Computed values

HSE06-D3(BJ)//r2SCAN+rVV10 predicts that a neutral In atom on Ge's site in chlorine-covered germanium (110) surface (1.36 nm² simulation cell) (remark: r2SCAN+rVV10 missed its lab check; includes the strain of a crowded layer; its electronic state is in doubt) has an E_seg (layer 6 → top layer), negative if favorable of -0.30 eV.